Calculated properties

Formula, Space group, Case, Method, Remark, Result, observed
Al2In3P4Sb, Imm2, "+1.6% [100] uniaxial strain, lateral dimensions fixed", HSE, -, ⟨dNN⟩ 2.505 angstrom; min. In–1NN distance 2.559 angstrom; distance from In to its farthest first-shell neighbor 2.766 angstrom, -
InSc3O6, P-3m1, -, HSE, -, computed Eg^dir 4.338 eV, -
ZnMg3S3Se, R3m, on the lattice of CdMg3S3Se, r²SCAN, -, static dielectric constant ε0 7.9, -
ZnCu2GeSeSTe2, Cm, -, r²SCAN, -, density of states within about 0.2 eV of the Fermi energy 0.068 states/eV per atom, -
AlBP2, Pmn2_1, -, AFQMC, -, cohesive energy Ec 4.533 eV/atom, -
AuNb2C, P6_3/mmc, -, HSE, -, density of states within about 0.2 eV of the Fermi energy 0.441 states/eV per atom; Voigt–Reuss–Hill shear modulus 82.73 GPa; Young's modulus E in the Hill approximation 219.3 GPa; elastic stiffness c11 330.7 GPa; elastic stiffness c12 130.7 GPa; elastic stiffness c13 159.9 GPa, -
AgPdSr2, P4/mmm, -, GGA-PBEsol, -, "elastic stiffness c13 27.00 GPa; elastic stiffness c33 60.03 GPa; elastic stiffness c44 18.84 GPa; Drude ħω_p (rms average over x, y and z) 4.771 eV; ωp (basal plane) 4.814 eV; bare c-axis plasma frequency ωp,c 4.681 eV", -
TaHf5, P-62m, -, GGA-PBEsol, -, mass density 14.19 g cm⁻³; ⟨dNN⟩ 3.040 angstrom; lattice parameter a 5.399 angstrom; lattice constant c 4.977 angstrom; average of the 12 shortest interatomic distances from the Hf site 3.098 angstrom, -
BiGa2Rh4Ta4Sb, I-4, -, HSE, -, lowest q = 0 optical phonon frequency ν_opt (minus sign if imaginary) 97.10 cm⁻¹, -
CuAg3, Pm-3m, -, HSE, -, formation energy from the elements 0.06 eV/atom, -
MoPt2Ni, P4/mmm, -, MACE-MPA-0 (machine-learned potential), -, K0 249 GPa, -
Ag4Ni, I4/m, -, HSE, -, formation energy from the elements 0.18 eV/atom, -
Zn5Mg3S5Se3, P3m1, -, LDA, -, average volume per atom 21.0 Å³/atom, -
BiLuO3, R3c, -, r²SCAN, -, lattice parameter a 5.955 angstrom; lattice constant c 14.90 angstrom; mass density 9.407 g cm⁻³; ⟨dNN⟩ 2.180 angstrom; average distance from Bi to its 6 nearest neighbors 2.424 angstrom, -
GaSc2YN4, Cmmm, -, HSE, -, computed band gap Eg 1.56 eV, -
SnCs2Cl4Br2, I4/mmm, -, LDA, -, formation energy from the elements -1.71 eV/atom, -
Sn2GaLiO6, R3, -, r²SCAN, -, average electron effective mass 0.29 mₑ, -
Sn2HfSe6, R-3, under an applied pressure of 2 GPa, LDA, -, density of states within about 0.2 eV of the Fermi energy 0.195 states/eV per atom, -
In3Al2N3P2, R3m, on the lattice of Ga3Al2N3P2, r²SCAN, -, density of states within about 0.2 eV of the Fermi energy 0.074 states/eV per atom, -
Zn2Hg2Cd3Se7, R3m, -, PET-OMat-S (machine-learned potential), -, formation energy from the elements -0.50 eV/atom, -
Cd4AsPAt2, I-4, -, SCAN, -, average volume per atom 33.7 Å³/atom, -
In2Ni2Te, P-6m2, -, r²SCAN, -, average volume per atom 20.2 Å³/atom, -
zinc molybdate, I4_1/a, -, PBEsol+U, -, computed band gap Eg 1.97 eV, "ZnMoO4 (wolframite, P2/c): band gap = 3.22 eV"
InCu2Au3, P-6m2, -, AM05, -, computed band gap Eg 0.00 eV, -
CuPt3, I4/mmm, -, r2SCAN+rVV10, -, density of states within about 0.2 eV of the Fermi energy 1.182 states/eV per atom; average vF 2.737 10⁵ m/s, -
NiCoLa2Se6, R-3, -, AM05, -, computed band gap Eg 0.00 eV, -
ordered Ge0.125Si0.875, P-43m, "+2.4% [111] uniaxial strain, lateral dimensions fixed", HSE, -, computed Eg^dir 0.935 eV, -
OsGa, Pm-3m, -, WC, without LO-TO splitting, maximum zone-center phonon frequency (no LO-TO splitting) 207 cm⁻¹, -
strontium metaniobate, C2/m, -, MACE-MPA-0 (machine-learned potential), without LO-TO splitting, maximum zone-center phonon frequency (no LO-TO splitting) 794 cm⁻¹, -
Cu2TaMg, Fm-3m, -, PET-OMAD-S (machine-learned potential), -, K0 134 GPa, -
In2Ag2Se3S, Pm, -, GGA-PBEsol, -, density of states within about 0.4 eV of the Fermi energy 0.083 states/eV per atom; Voigt–Reuss–Hill shear modulus 12.61 GPa; Young's modulus E in the Hill approximation 35.01 GPa; highest Gamma-point phonon wavenumber of the calculated cell 331.9 cm⁻¹; mixing energy relative to AgInS2 and AgInSe2 in the Pmn21 structure -2.983 meV/atom; Poisson's ratio from the Hill-averaged bulk and shear moduli 0.388, -
AlNi2Zr2Sb, I-42d, -, r²SCAN, -, lowest q = 0 optical phonon frequency ν_opt (minus sign if imaginary) 105.0 cm⁻¹, -